Computed values

RPBE//r2SCAN+rVV10 gives the reaction iPrOH → C3H7O* + H* (by C-H scission, with the H going to the surface's N; iPrOH = isopropanol) on bare TiN(100) surface (1.16 nm² cell) (remark: not checked against measurements; its electronic state is in doubt) a reaction energy (from the separated reactants to the adsorbed products) of 1.35 eV. RPBE//rev-vdW-DF2 predicts that Rh–ligand bond breaking in Rh(CH3C(CH2)CH3)(CO)2* to produce Rh(CO)2* + CH3C(CH2)CH3* on the Al/Rh-terminated RhAl(110) slab (remark: this method puts whole depositions too far uphill) has a reaction energy (each species adsorbed separately) of 0.18 eV. optB88-vdW//r2SCAN+rVV10 predicts that the reaction Ru(chd)(CO)3 → C9H7O3Ru* + H* (by C-H scission; Ru(chd)(CO)3 = tricarbonyl(1,3-cyclohexadiene)ruthenium) at a full inhibitor layer of butanethiol (bound by BuSH → C4H9S* + ½ H2; 5.7 per nm²), less one molecule per cell, on Ru (0001), bare (1.57 nm² cell) (remark: not checked against measurements; a product has no bond to the surface, and might desorb) has a reaction energy (from the separated reactants to the adsorbed products) of 0.34 eV. rev-vdW-DF2//r2SCAN+rVV10 predicts that the reaction benzotriazole → C6H4N3* + H* (by N-H scission, opening one of the surface's Si-O bonds) on non-crystalline SiO2 with 4.1 surface OH groups per square nanometer (1.45 nm² cell) (remark: not checked against measurements; one patch of a glass that a learned potential made; the slab has a lower form) has a reaction energy (from the separated reactants to the adsorbed products) of -0.40 eV. rev-vdW-DF2 gives the reaction CH3C(CH)(CH3)NH2* + O* → CH3C(C)(CH3)NH2* + OH* on the Mo(110) surface (remark: not checked against measurements) a reaction energy (each species adsorbed separately) of 0.58 eV. r2SCAN+rVV10//rev-vdW-DF2 predicts that the elementary step *SiHCl → *SiCl + *H over Sc/Si-terminated ScSi(010) (lattice parameters ordered c < a < b) (remark: not checked against measurements; a bond is so stretched that an adsorbate may be little more than its pieces) has a reaction energy (each species adsorbed separately) of -0.71 eV. rev-vdW-DF2 gives the surface step AlI2* + CuCl* → AlClI2* + Cu* on the aluminum-terminated (001) face of θ-CuAl2 (remark: this method puts whole depositions too far uphill; the surface itself rearranges) a reaction energy (each species adsorbed separately) of 0.02 eV. RPBE//r2SCAN+rVV10 gives the reaction RuO4 → RuO3* + O* on bare NiSi(010), in the setting Pnma, whose b is the shortest axis (1.13 nm² cell) (remark: not checked against measurements; a structure isn't fully relaxed; other bonds change too; the slab has a lower form) a reaction energy (from the separated reactants to the adsorbed products, with the surface annealed) of -6.53 eV. r2SCAN+rVV10 gives the reaction O-H* + Hf(OiPr)4 → O-Hf(OiPr)3* + iPrOH (Hf(OiPr)4 = tetraisopropoxohafnium) on OH-terminated wz-CoO(0001), 5.7 bridge-bonded OH per nm², a model for cobalt's native oxide (1.40 nm² cell) (remark: not checked against measurements) a reaction energy (from the separated reactants to the adsorbed products) of -2.66 eV, a reaction energy (from the separated reactants to the separated products) of -2.07 eV and a desorption energy of the gaseous product of 0.59 eV. HSE06-D3(BJ)//r2SCAN+rVV10 predicts that the reaction NH2* + Hacac → acac* + NH3 (Hacac = acetylacetone (enol)) on AlN(0001) with every outermost Al atom capped, 75% by NH2 and 25% by NH3 (1.00 nm² cell) (remark: not checked against measurements; the polar slab has an unscreened field) has a reaction energy (from the separated reactants to the separated products) of 0.73 eV. RPBE//rev-vdW-DF2 predicts that H atom transfer from adsorbed RuHCl(CO)3 to the Al-terminated RuAl(100) surface, leaving RuCl(CO)3* (remark: this method puts whole depositions too far uphill) has a reaction energy (each species adsorbed separately) of 0.15 eV. r2SCAN+rVV10//rev-vdW-DF2 predicts that the reaction Mo(HBr)(NH)Br2* → Mo(NH)Br2* + HBr* on Mo/N-terminated β-Mo2N(001) (remark: this method puts whole depositions too far uphill) has a reaction energy (each species adsorbed separately) of -0.17 eV. RPBE//r2SCAN+rVV10 predicts that the reaction aniline → C6H6N* + H* (by C-H scission, on the surface's metal atoms) on O-precovered W(110) (θ = 0.5 ML, threefold hollows, 2×1 structure) (1.13 nm² cell) (remark: not checked against measurements) has a reaction energy (from the separated reactants to the adsorbed products) of 0.76 eV. rev-vdW-DF2 gives the splitting of an adsorbed H2 molecule into 2 H adatoms on O-precovered Rh(111), O coverage 9.9 nm⁻² (1.01 nm² cell) (remark: not checked against measurements; the search may have missed a lower arrangement of the layer) a reaction energy (each species adsorbed separately) of -0.02 eV. rev-vdW-DF2 predicts that the reaction ZrI4* + Si* → ZrI3* + SiI* on Si-terminated ZrSi2(021) (axes c < a < b) (remark: this method puts whole depositions too far uphill) has a reaction energy (each species adsorbed separately) of -0.40 eV. optB88-vdW//rev-vdW-DF2 gives the reaction SiI3* → SiI2* + I* on Si-terminated Mo3Si(110) (remark: not checked against measurements) a reaction energy (each species adsorbed separately) of -0.10 eV. rev-vdW-DF2 gives AlH(CH3)2Br* + ScBr2* -> AlH(CH3)Br* + Sc(CH3)Br2* on Al/Sc-terminated Al3Sc (111) (remark: this method puts whole depositions too far uphill) a reaction energy (each species adsorbed separately) of -0.14 eV. optB88-vdW//rev-vdW-DF2 predicts that the reaction Mo((CH3)3CN)2* → Mo((CH3)3CN)* + (CH3)3CN* on Si-terminated hexagonal MoSi2(10-11) (remark: this method puts whole depositions too far uphill) has a reaction energy (each species adsorbed separately) of -0.44 eV. HSE06-D3(BJ)//r2SCAN+rVV10 predicts that the etch step (*Si)Si(OH)3 → *Si(OH) + Si(OH)2(g) (Si(OH)2 leaving) on H-terminated Si(111) (one H per surface Si atom) (1.15 nm² cell) (remark: r2SCAN+rVV10 missed its lab check on desorption) has a reaction energy (to the separated products) of 2.36 eV. rev-vdW-DF2//r2SCAN+rVV10 predicts that the reaction Ru(tmm)(CO)3 → Ru(tmm)(CO)2* + CO (Ru(tmm)(CO)3 = tricarbonyl(trimethylenemethane)ruthenium) at a full inhibitor layer of butanal (bound by butanal → C4H8O*; 0.9 per nm²) on amorphous Si3N4 surface with 4.3 NH2 nm⁻² and 4.3 NH nm⁻² (1.16 nm² cell) (remark: not checked against measurements; its edge-sharing tetrahedra may be unusually reactive; one patch of a glass that a learned potential made; the slab has a lower form) has a reaction energy (from the separated reactants to the adsorbed products) of 0.12 eV and a reaction energy (from the separated reactants to the separated products) of 0.45 eV. rev-vdW-DF2 on r2SCAN+rVV10 geometries predicts that the reaction Si-C + NH3 → Si-NH2 + H-C of one molecule with one Si-C bond in hydrogenated amorphous silicon carbonitride (SiCN:H) with 21% H (modelled as Si46N32C26H28) (mean over 3 typical bonds) (remark: the same calculation in r2SCAN+rVV10 missed its lab check on reaction energies; the glass is a bond-switching model; this glass's gap and easiest reactions may be those of defects; many such bonds gave no path) has a reaction energy (from the free gas and the empty glass, negative if favourable) of 0.65 eV. RPBE//rev-vdW-DF2 predicts that CH4(ads) → CH3(ads) + H(ads) on Si-terminated PtSi(011) (axes b < a < c) (remark: not checked against measurements) has a reaction energy (each species adsorbed separately) of -0.95 eV. HSE06-D3(BJ)//r2SCAN+rVV10 predicts that the reaction GaH(g) + H* → GaH2* (insertion in a surface bond) at a surface In atom on H-passivated InN(0001) (H on three top atoms in four, 1.30 nm² cell) (remark: not checked against measurements; its electronic state is in doubt) has a reaction energy (from the separated reactants to the product) of -1.52 eV. HSE06-D3(BJ)//r2SCAN+rVV10 with a ωB97M-V cluster correction gives the reaction Ge2H6(g) → GeH3* + GeH3* (dissociative adsorption) at the two atoms of one dimer (bare Si and bare Si) on Si(001)-2×1 with H background coverage around the reaction site and one C surface atom at the nearest like site not bonded to that site (2.36 nm² cell) (remark: not checked against measurements; other bonds change too; the product isn't quite the equation's) a reaction energy (from the separated reactants to the product) of -1.54 eV. optB88-vdW//rev-vdW-DF2 gives the surface reaction Ta(NH2)Cl(ads) → Ta(HCl)(NH)(ads) on N-terminated ε-TaN(10-11) (remark: this method puts whole depositions too far uphill) a reaction energy (each species adsorbed separately) of 2.44 eV. rev-vdW-DF2 predicts that the reaction Ir(CH2CHCH2)* → Ir* + CH2CHCH2* on Ir(211) (remark: this method puts whole depositions too far uphill) has a reaction energy (each species adsorbed separately) of -0.21 eV. r2SCAN+rVV10//rev-vdW-DF2 predicts that SiCl3* → SiCl2* + Cl* on C49 TiSi2(021) (Si-terminated, a < c < b setting) (remark: not checked against measurements) has a reaction energy (each species adsorbed separately) of -0.65 eV. RPBE//rev-vdW-DF2 gives the elementary step cyclo[CH2CH2CH2CHCH]* → cyclo[CH2CH2CHCHCH]* + H* on the Co(0001) surface (remark: not checked against measurements) a reaction energy (each species adsorbed separately) of 0.14 eV. r2SCAN+rVV10 predicts that the reaction O-H* + MoO2Cl2 → O-MoOCl2(OH)* on amorphous Ta2O5 with 4.7 OH per nm² (1.27 nm² cell) (remark: not checked against measurements; one patch of a glass that a learned potential made; other bonds change too; the slab has a lower form) has a reaction energy (from the separated reactants to the adsorbed products, with the surface annealed) of -1.82 eV. r2SCAN+rVV10//rev-vdW-DF2 predicts that decomposition of adsorbed COH to adsorbed OH and adsorbed atomic carbon on Si-terminated NbSi2(10-12) (remark: not checked against measurements) has a reaction energy (each species adsorbed separately) of -1.38 eV. r2SCAN+rVV10//rev-vdW-DF2 gives the reaction Al(CH3CH(CH2)CH3)2(Me-amd)* → Al(CH3CH(CH2)CH3)2* + Me-amd* on Al/Co-terminated CoAl(110) (Me-amd: N,N'-dimethylacetamidinate) (remark: this method puts whole depositions too far uphill; the program warned about an electronic state; the slab's lower magnetic state isn't used) a reaction energy (each species adsorbed separately) of -0.45 eV. optB88-vdW//rev-vdW-DF2 predicts that the reaction cyclo[CH(O)CH2CH2CHCHCH2CH2CH]* → cod* + O* on Cu(111) (cod: 1,5-cyclooctadiene) (remark: not checked against measurements) has a reaction energy (each species adsorbed separately) of -0.10 eV.